Compound  System  Theory  Remark  Quadrupole coupling C_Q of ¹⁷O [MHz]
InGaZnO4 (amorphous)  O atom (bonded to 1 In and 2 Ga at 1.88 to 2.21 Å), defect-free, quenched sample 1  HSE06 on r²SCAN geometries  such values missed their lab check; a learned potential made the glass  5.93